crystal  symmetry  case  functional  remark  result
wurtzite beryllium monoxide  P63mc  diffusion of the Na_Be-V_Be complex, path: the lowest for long-range travel within one plane, charge -3  r2SCAN  the pair may not be bound; not checked against measurements  minimum eigenvalue of ΔP_ij = P_ij(saddle) − ⟨P_ij(ground state)⟩, averaged over orientations, P being the elastic dipole tensor (positive for expansion) -3.9 eV; intermediate principal value of the saddle-point elastic dipole tensor relative to the orientation-averaged ground state (positive = expansive) 3.3 eV; largest principal value of the saddle-point elastic dipole tensor relative to the orientationally averaged ground-state dipole tensor (positive for lattice expansion) 9.4 eV
clean Mo(110)  -  band of the antisymmetric Mo-N stretch of N bonded to two C and two Mo (mixed with the skeletal bend at N bonded to two C and two Mo; one mode per cell) at the reacting site before the step NMe2* → NMe* + CH3* (earlier: NMe2 is adsorbed alone), cell area 1.1 nm²  r2SCAN+rVV10  not checked against measurements  integrated IR absorption intensity per cell, polarised along the surface normal 0.0 km/mol
CH2 adsorbed on Si-terminated CoSi2(111) precovered with 5.4 N per nm²  -  1.12 nm² cell  r2SCAN+rVV10//rev-vdW-DF2  the same calculation in rev-vdW-DF2 missed its lab check on clean surfaces; the surface itself rearranges; the layer rearranges into a lower form than its reference; may include a further rebuilding of the surface; the layer is metastable  formation energy ΔE_f with respect to gaseous CH4 and H2 0.78 eV; E_ads − E_ads(clean surface), positive if weaker 0.02 eV
hafnon (hafnium(IV) silicate)  -  phosphorus–phosphorus defect pair (P_Si–P_Si), charge 0, atom: P with 3 O at 1.57 to 1.59 Å and 1 Si at 2.31 Å, part of the defect  r2SCAN ΔSCF  such values missed their lab check, which had only other elements  P 2p core-level binding energy shift relative to substitutional P on the Si site in charge state +1 -2.52 eV; P 2p BE shift due to initial-state effects, relative to the P-on-Si defect at q = +1 -2.19 eV; final-state contribution to the P 2p core-level shift relative to P on the Si site in charge state +1 -0.33 eV
C-type (bixbyite) In2O3(111) without adsorbates  -  Cl atom (in Cl4Ta; bonded to Ta, and to In of the surface; Cl-Ta 2.85 Å, Cl-surface In 2.52 Å) of reacted TaCl5 (split into Cl4Ta (on In and O) and Cl (on In)), θ = 0.56 nm⁻²  r2SCAN+rVV10  other products may be lower  z − z(top heavy atom of the adsorbate-free surface) 1.4 Å
amorphous In-Ga oxide (In:Ga = 1:5)  -  O atom (bonded to 2 In and 1 Ga at 1.86 to 2.26 Å), defect-free, quenched sample 3  r2SCAN  such values missed their lab check; a learned potential made the glass  C_Q (e²qQ/h) of ¹⁷O 3.95 MHz; η_Q 0.79
H-terminated 4H-SiC(0001) (one H per surface Si atom)  -  etch step (*C)3Si• + HCl(g) → (*C)3SiCl + H(g) (the dangling bond taking Cl from HCl), 0.98 nm² surface cell  transition-state theory on HSE06-D3(BJ)//r2SCAN+rVV10 with a ωB97M-V cluster correction  r2SCAN+rVV10 missed its lab check on barriers; on the hexagonally stacked one of this polytype's two terraces; semilocal DFT tends to lower or remove radicals' barriers  log10 of the reaction rate per free site in s⁻¹ from the gas phase at 1 Torr and 25 °C -1.4; log10 of the reaction rate per free site in s⁻¹ from the gas phase at 1 Torr and 250 °C 0.6; log10 of the reaction rate per free site in s⁻¹ from the gas phase at 1 Torr and 600 °C 1.9; log₁₀ of the surface reaction rate constant k (s⁻¹) from the adsorbed state at 25 °C 5.4
a-SiBCN containing 8 at.% H (Si28B24N54C8H10 cell)  -  reaction Si-C + CH3OH → Si-OCH3 + H-C of one molecule with one Si-C bond, for one 1.82 Å bond between the attacked Si (bound to 3 N, 1 C) and the leaving C (bound to 1 B, 2 Si, at 106° and 133° to the bond), selected for a low-energy transition state  r2SCAN+rVV10  not checked against measurements; the glass is a bond-switching model; other bonds change too; this glass's gap and easiest reactions may be those of defects; counted from a lower form of the glass  relative energy ΔE of the reactant complex (free gas + empty glass = 0) -0.79 eV
cyclo-C(CHCH2)CHCHCHCH adsorption structure on Rh(100)  -  -  rev-vdW-DF2  this method missed its lab check  formation energy ΔE_f with respect to gaseous CH4 and H2 4.45 eV
the reaction CH2NH* → CH2N* + H* on Al-terminated Ni2Al3(10-11)  -  -  r2SCAN+rVV10//rev-vdW-DF2  not checked against measurements  reaction energy at infinite separation of the adsorbed species -0.13 eV
fluorinated monoclinic ZrO2(-111), with 18.0 F per nm²  -  reaction ZrI2* + 2 F* → Zr vacancy + ZrF2I2(g) at a top Zr atom (originally bonded to 6 F; already out on the surface, 6.4 Å from its lattice site), in a rebuilt form of the surface, 1.33 nm² cell  rev-vdW-DF2//r2SCAN+rVV10  not checked against measurements; a state may be metastable; the surface has many rebuilt forms, and lower ones may exist; the surface is metastable, as it has a lower form  E_des of the etch product 1.94 eV
F-terminated Si(100)-(2×1) (one F per dimer atom)  -  one impact of a neutral 5 eV H atom, normal incidence at 0 K, aimed 0.1 Å off the highest Si, the path missing an F 1.5 Å above the top by 0.59 Å and a top-level Si by 0.10 Å, z measured downward from the host's highest atom, negative above it  r2SCAN molecular dynamics  the total energy wasn't well conserved; one trajectory, not a mean  ΔE_pot at 0.3 fs -0.01 eV; ΔE_pot at 2.3 fs 0.04 eV; ΔE_pot at 4.4 fs 0.38 eV; ΔE_pot at 6.6 fs 1.17 eV; ΔE_pot at 9.1 fs 2.09 eV; ΔE_pot at 11.6 fs 0.69 eV
monoclinic indium gallium zinc oxide (InGaZnO4)  P2/m  lithium–lithium defect pair (Li_Zn–Li_Zn), ordered cations, spin moment of 1 μB in the +1 charge state and 0 μB in the 0 charge state  HSE06  -  mass-weighted lattice relaxation ΔQ between the +1 and 0 charge states 4.08 amu^½ Å; maximum atomic displacement between charge states +1 and 0 0.28 Å
single zinc atom supported on bare m-HfO2(-111)  -  -  r2SCAN+rVV10  -  distance to the closest O atom at the energetically most favorable site 2.11 Å; elevation above the unadsorbed surface's outermost atom at the energetically lowest site 1.07 Å; Bader charge in the ground-state adsorption site 0.10 e; abs(μ_spin) on the adatom (Hirshfeld, lowest site) 0.00 μ_B
orthorhombic disilicon dinitride oxide (Si2N2O)  Cmc21  titanium incorporated on the silicon sublattice (Ti_Si), total magnetic moment 0 μB for q = 0 and 1 μB for q = -1  HISS  such barriers missed their lab check, and real ones can be far lower  classical barrier for electron capture at charge state 0 (configuration-coordinate diagram) 0.93 eV; Marcus barrier height for electron trapping at the defect with charge 0 0.83 eV
clean Co(0001)  -  band of the bend of CH bonded to two C (mixed with the bend of CH bonded to two C and two Co; the highest in wavenumber of 3 such; one mode per cell) at the reacting site after the step aniline → NHPh* + H* (aniline dissociates at a bond to H), cell area 0.8 nm²  r2SCAN+rVV10  not checked against measurements; the product may have lower forms  integrated IR absorption intensity per cell, polarised along the surface normal 0.3 km/mol
aqueous species WO2(C7H4O3)(OH)(H2O)⁻  -  distorted octahedral, singlet, ligand bound by 1 carboxyl O and 1 phenolic O; ligand, in any protonation state: salicylate  ωB97M-V/SMD//B3LYP-D4 with no outer waters  -  Wiberg bond order of the W–O(carboxyl) bond 0.53; W–O (ligand phenolic) Wiberg bond order 0.48; min. Wiberg BO for W–O(oxo) 1.59; largest Wiberg bond order between W and an oxo ligand 1.64; Wiberg bond index (WBI) between W and the hydroxo ligand 0.77; WBI(W–OH₂) 0.16
cubic MgZn3Se4  P-43m  ruthenium incorporated on the magnesium sublattice (Ru_Mg), atomically ordered alloy  DD-RSH-CAM  less sure for a partly filled d or f shell; a charge may not be stable  (+/2+) level relative to the valence band maximum 0.69 eV; (+/2+) level's depth below the conduction band minimum 2.68 eV; (0/+) level relative to the valence band maximum 0.81 eV; (0/+) level's depth below the conduction band minimum 2.56 eV
amorphous In-Zn-O with In:Zn = 2:1  -  Zn atom (neighbours O at 1.89, 1.96 and 1.97 Å; H at 1.73 Å; nearest metal In at 2.98 Å; 1.73 Å from the defect) at interstitial H (charge -1; as H on metal; nearest metals Zn at 1.7 Å, In at 2.1 Å, In at 2.2 Å, In at 3.0 Å and In at 3.0 Å)  HSE06 on r2SCAN geometries  such values missed their lab check; a learned potential made the glass; usually not the lowest form at this charge  ⁶⁷Zn NQCC (C_Q) 20.8 MHz; η_Q 0.50
Ru(0001), with a quarter layer of O in hcp hollows (2×2)  -  surface Ru atom (bonded to 9 Ru, and to Cl of the adsorbate; 1.2 Å below the adsorbate-free surface's top heavy atom; one of 2 alike) beside intact adsorbed NbCl5, coverage 0.99 per nm²  PBEsol ΔSCF on r2SCAN+rVV10 geometries  its lab check passed, but had no case like this  Ru 3d5/2 core-level binding energy relative to E_F (calibrated against one experimental peak) 279.71 eV; Ru 3d5/2 CLS relative to the substrate component -0.29 eV
amorphous Ga-Zn-O with Ga:Zn = 5:1  -  O atom (bonded to 3 Ga; to 4 Ga without the defect; 2.64 Å from the defect) at an O vacancy with one H 2.8 Å away (charge -1; as H on metal; the missing O was bonded to 3 Ga; the metals nearest to the vacant site are Ga at 1.5 Å, Ga at 1.6 Å, Ga at 2.3 Å, Ga at 2.9 Å and Ga at 3.1 Å)  LAK on r2SCAN geometries  such values missed their lab check; a learned potential made the glass; metals trap two of the electrons  C_Q (e²qQ/h) of ¹⁷O 3.14 MHz
an intermediate of the gas-phase ligand exchange TaH3Cp2 + AlH3 → TaH4Cp + AlH2Cp  -  singlet, with both the old and the new bonds  PBE0-D3(BJ)//ωB97X-D3(BJ)  not checked against measurements  298 K enthalpy referenced to the isolated reactants -14.9 kJ/mol
beta-gallium sesquioxide  C2/m  sulfur–nitrogen defect pair (S_O–N_O), ground-state structure at each charge state q  r2SCAN  not checked against measurements  relaxation volume for q = -1, E_F at the VBM 14.5 Å^3; ΔV_rel (q = -1, E_F = E_C) 7.3 Å^3; linear strain dependence of the formation energy under in-plane biaxial tension on (001), defect charge -1, Fermi level pinned at the valence band edge -170 meV/%; strain coefficient of the formation energy for uniaxial stress along [100], tension positive, charge state q = -1, E_F = VBM -31 meV/%
clean anatase TiO2(101) surface  -  C atom (bonded to 2 H, C and Ga; one of 3 alike) of intact adsorbed GaEt3, θ = 0.86 nm⁻²  r2SCAN+rVV10  -  bond length d(C-H) 1.09 Å; length of the C–C bond 1.53 Å; bond length d(C-Ga) 1.98 Å; z − z(top heavy atom of the adsorbate-free surface) 2.5 Å